Simulation summary

Li2MgGa [F-43m] by r2SCAN -> volume per atom 17.1 Å^3/atom
Tl3Ag2Te6 [I4/mmm] by r²SCAN+rVV10 -> flat-surface solar absorptance 43 %, −ε1/ε2 at 633 nm 0.00, reflectivity R(λ = 633 nm) 57 %, daylight transmittance at a film thickness of 10 nm 70 %, absolute reflectance anisotropy between polarizations at 633 nm 44 points
Cs2ZnGeS4 [C2] by HSE06 -> calculated band-gap energy 4.06 eV
Y5Ru3 [P63/mcm] by r2SCAN (remark: the magnetic order is undecided) -> magnetization M 0.04 μB per atom